Simulation summary

We ran MACE-MPA-0 (machine-learned potential) on cubic CuNiCo4S8 [F-43m] and found that its enthalpy of mixing ΔH_mix from the Fd-3m end members CuCo2S4 and NiCo2S4 is 8.750 meV/atom.